RPBE + transition-state theory with r²SCAN vibrations gives TiAl3 [I4/mmm] (TiAl3-type (D0_22), 0.2 at.% Ti-rich) (remark: the same calculation in r2SCAN missed its lab check on diffusion in compounds; a lower path may exist) a diffusion activation energy Q of Al in the c direction at 300 °C (net atomic transport, not tracer) of 2.95 eV, a log10 D_Al (cm²/s) at 100 °C, ∥ c, net transport, not tracer of -40.9, a log10 D_Al (cm²/s) at 300 °C, ∥ c, net transport, not tracer of -27.0 and a log10 D_Al (cm²/s) at 400 °C, ∥ c, net transport, not tracer of -23.2.
transition-state theory on optB88-vdW//r²SCAN+rVV10 gives the reaction O-H* + MoO2Cl2 → O-MoO2Cl* + HCl at a full inhibitor layer of phenol (bound by phenol + OH* → C6H5O* + H2O; 3.6 per nm²) on a-Al2O3 with an OH site density of 7.2 sites/nm² (1.11 nm² slab cell, gas phase at 10 Pa) (remark: not checked against measurements; an unconfirmed saddle; one patch of a glass that a learned potential made; the separated products may be too high; the slab has a lower form; with estimated vibrations) a log₁₀ of the net reaction rate per surface site (s⁻¹) at 250 °C, side reactions ignored of -3.7, a log₁₀ of the net reaction rate per surface site (s⁻¹) at 400 °C, side reactions ignored of -3.1 and a log₁₀ of the net reaction rate per surface site (s⁻¹) at 550 °C, side reactions ignored of -2.7.
TASK gives Al2O3/GaN(0001) interface with a nearby oxygen vacancy (interface 1, GaN (0001) (Ga face)/amorphous Al2O3, d = 0.8 Å into the Al2O3) (remark: one site in one model; a metastable level in HSE06; the same calculation in HSE06 missed its lab check) a (+1/0) charge transition level above the VBM of GaN of 1.38 eV.
r²SCAN+rVV10 predicts that one adsorbed Cu atom at an A-type step (square microfacet) of Cu(111) with an alternating Cu–Al step edge (remark: this method missed its lab check on barriers; the added element's arrangement is assumed) has an energy barrier for adatom hops across the upper terrace of 0.061 eV, an Ed for hopping along the lower side of the step edge of 0.391 eV, an activation energy for hopping down over the step edge, starting at the upper edge of 0.455 eV, an additional step-edge barrier for hopping down, taken as descent saddle energy minus terrace saddle energy of 0.373 eV, a downhill exchange barrier at the step, from the upper edge of 0.262 eV and an Ehrlich-Schwoebel (ES) barrier, exchange mechanism, as descent saddle minus terrace saddle of 0.181 eV.
HSE06 ΔSCF on r²SCAN+rVV10 geometries gives a Sn atom (bonded to 4 Cl, and to O of the surface) of intact adsorbed SnCl4 on (101)-oriented α-cristobalite SiO2 with a single-silanol surface concentration of 4.9 × 10¹⁴ cm⁻² (θ = 0.61 nm⁻²) (remark: not checked against measurements) an EB(Sn 3d5/2) − EB(Sn 3d5/2 of Sn bonded to 4 Cl in gas-phase SnCl4) of -1.03 eV.
DFT-HSE06 predicts that w-Al0.75Sc0.25N with 6.25% Hf and 2.08% compensating vacancies on the cation sublattice (0 GPa, Al32Sc12Hf3N48 quasirandom supercell, single configuration) (remark: not checked against measurements) has a cell parameter a of 3.276 angstrom and a cell length c of 4.923 angstrom.
DD-PBE0 gives fluorine substituting for oxygen in amorphous indium gallium zinc oxide (In:Ga:Zn = 3:1:2) (site: O, original bonds: In 2.10/2.18/2.21/2.27 Å, Fermi level: CBM, reference states: ½F2 and ½O2) (remark: a learned potential made the glass; not checked against measurements; one site in one model; includes a lasting rearrangement of the glass) a ΔEf (charge -1) of 1.17 eV.
DFT-PBEsol predicts that a 3-atom Pt cluster on bare θ-TaN(0001), ending in Ta (lowest flat-lying form) has a closest Pt···Pt contact within the cluster of 2.87 angstrom, a shortest distance to a surface Ta atom of 2.53 angstrom, a Q_Bader of the cluster of -2.52 e, a total Hirshfeld spin moment of the cluster of 0.0 μB and an adhesion energy of the cluster to the support, without cluster relaxation energy (positive = attractive) of 18.22 eV.
detailed balance with unit sticking on optB88-vdW//rev-vdW-DF2 gives SiH3Br adsorbed on Si-terminated tetragonal MoSi2(112) (remark: the same calculation in rev-vdW-DF2 missed its lab check on binding energies) a common logarithm of the desorption rate coefficient k_des in s⁻¹ at 200 °C of 11.0, a common logarithm of the desorption rate coefficient k_des in s⁻¹ at 300 °C of 11.7 and a common logarithm of the desorption rate coefficient k_des in s⁻¹ at 400 °C of 12.1.
RPBE-D3//r²SCAN+rVV10 gives HNMe2 adsorbed on Si(100)-(2×1), with one Cl on each dimer atom (molecular adsorbate, areal density 0.85 nm⁻²) (remark: not checked against measurements) an adsorption energy, negative when adsorption is favourable of -0.25 eV.
HSE06-D3//r²SCAN+rVV10 gives SiH2Cl2 on hydroxylated monoclinic ZrO2(-111) with 4.5 bridging OH per nm² (coverage 0.75 per nm², reacted: split into SiH2 (on O) and 2 × Cl (on Zr), 2 Si-Cl bonds opened) (remark: not checked against measurements; other products may be lower) a ΔE_ads, reactive, from the gas phase (exothermic < 0) of -2.20 eV.
dielectric-dependent range-separated hybrid r²SCAN gives an adatom of S on free-standing monolayer 1T-SnS2 (remark: one charge is never the lowest in HSE06 (negative U); such values missed their lab check) an ε(2+/+) − Ev of 1.20 eV, an Ec − ε(2+/+) of 2.38 eV, a (+2/+1) transition level referenced to vacuum of -6.82 eV, an ε(+/0) − Ev of 1.18 eV, an Ec − ε(+/0) of 2.40 eV and a (+1/0) transition level referenced to vacuum of -6.84 eV.
B2GP-PLYP-D3(BJ)//ωB97X-D3(BJ) predicts that the gas-phase dissociative ionization e⁻ + Ta(NtBu)(OH)3 → Ta(OH)3 + NtBu⁺ (rearranged) + 2 e⁻ (remark: not checked against measurements) has a 0 K thermochemical threshold energy of 12.13 eV.
r²SCAN-D4/SMD//B3LYP-D4 predicts that the reaction of H2F3⁻(aq) with the low-k SiOCH model cluster Si(OSiH3)2(CH3)-OSiH3 that cleaves the Si–O bond (associative attack at 1 molar etchant, with 3 more water molecules included explicitly) (remark: this method missed its lab check) has a complexation free energy at 25 °C (reactant complex minus separated reactants) of 31.3 kJ mol⁻¹, a G_rel of the 1st TS (forming Si–F bond, 25 °C, zero at separated reactants) of 59.1 kJ mol⁻¹, a ΔG(separated reactants → intermediate adduct) at 25 °C of 54.3 kJ mol⁻¹ and a Gibbs free energy of the product complex relative to the separated reactants at 25 °C of 23.8 kJ mol⁻¹.
r²SCAN+rVV10//rev-vdW-DF2 gives the reaction Rh(acac)(CO)2* → Rh(CH3C(O)CHC(CH2)O)(CO)2* + H* on Si-terminated MnP-type RhSi(011) (axes b < a < c) (acac: acetylacetonate) (remark: this method puts whole depositions too far uphill) a reaction energy for separately adsorbed reactants and products of -0.19 eV.
rev-vdW-DF2 predicts that Hacac adsorbed on Si-terminated PtSi(011) (axes b < a < c) (Hacac: acetylacetone (enol)) (remark: this method missed its lab check on binding energies) has a ΔG_ads (harmonic approximation, 200 °C, 10 Pa) of -0.51 eV, a ΔG_ads (harmonic approximation, 300 °C, 10 Pa) of -0.21 eV and a ΔG_ads (harmonic approximation, 400 °C, 10 Pa) of 0.08 eV.
rev-vdW-DF2 predicts that a single Mn adatom on bare tetragonal W2N(001), of the β-Mo2N type (remark: the same calculation in r2SCAN+rVV10 missed its lab check on metal adatoms; the adatom is metastable, as it's lower once it enters or rearranges the surface; the surface is metastable, as it has a lower form) has an adsorption energy relative to the free atom (negative = bound) of -3.255 eV.
r²SCAN+rVV10//rev-vdW-DF2 gives the reaction RuH2(PF3)4(g) + 4 O3(g) → Ru(s) + 4 POF3(g) + H2(g) + 4 O2(g) (remark: this method missed its lab check, putting depositions too far uphill) a ΔEel for the reaction of -16.54 eV, a reaction free energy ΔG(T = 200 °C, pi = 1 bar for each gas) of -19.06 eV, a reaction free energy ΔG(T = 300 °C, pi = 1 bar for each gas) of -19.58 eV and a reaction free energy ΔG(T = 400 °C, pi = 1 bar for each gas) of -20.08 eV.
DFT-r2SCAN gives an N dangling bond bonded to two Si and one Ga, close to the interface of Si3N4 on polar GaN faces (1.5 Å into the amorphous Si3N4 from interface 1, the Ga face, (0001), of GaN against Si3N4, total charge 0, reaction: N-H + H′2 → N-H′ + HH′) (remark: one path at one site in one model; not checked against measurements) an energy of the initial state with respect to a lone neutral passivated site and a free H2 molecule of 0.82 eV, a TS energy vs. isolated neutral passivated site + H2(g) of 2.27 eV and an energy of the reaction end point, taking the isolated charge-neutral passivated site plus H2(g) as zero of 0.82 eV.
HSE06 ΔSCF on r²SCAN+rVV10 geometries predicts that an O atom (bonded to C, and to Hf of the surface) of intact adsorbed benzaldehyde on hydroxylated monoclinic HfO2(-111), with 2.3 terminal OH and 2.3 bridging OH per nm² (coverage 0.76 per nm²) (remark: not checked against measurements) has a core-level O 1s binding-energy shift (relative to O bonded to C in gaseous benzaldehyde) of 0.58 eV.
PBE0-D3(BJ)//ωB97X-D3(BJ) predicts that the gas-phase dissociative ionization e⁻ + MoCl5(NMe3) → MoCl5⁺ + NMe3 + 2 e⁻ (remark: not checked against measurements) has a 0 K thermochemical threshold energy of 10.03 eV.
r²SCAN with HSE06 band edges gives a gold substitutional in diamond-cubic Ge (remark: a charge may not be stable; a further charge may be stable; this method missed its lab check) a most positive stable charge state of 1 e.
LC-ωPBE-D3(BJ)/SMD//B3LYP-D4 gives the aqueous cleavage of the Si-H bond of Si(OH)-H on an edge of a ten-atom cage cut from silicon and capped with H, as on a (100) face (a cluster model of silicon) by HF (associative attack at 1 molar etchant, with 3 more water molecules included explicitly) (remark: this method missed its lab check; the change with temperature is unreliable) a common logarithm of the transition-state theory (TST) rate per bond per second in 1 molar etchant at 80 °C of 1.3.
DFT (LDA) gives planar-constrained hexagonal h-Al0.67Sc0.33N with 12.5% of the cations replaced by In (0 GPa, Al26Sc16In6N48 quasirandom supercell, single configuration) (remark: not checked against measurements) a cell parameter a of 3.459 angstrom and a cell length c of 4.326 angstrom.